The reaction S-S + HCl → S-Cl + H-S of one molecule with one S-S bond in amorphous GeS2 (at one 2.06 Å bond picked as typical, with the attacked S bonded to 1 S and 1 Ge, and the leaving S to 1 S and 1 Ge at an angle of 95° to the bond) was studied in rev-vdW-DF2 on r2SCAN+rVV10 geometries (remark: not checked against measurements; a learned potential made the glass), where its energy of the molecule beside the bond before it reacts (relative to the free gas and the empty glass) equals -0.13 eV.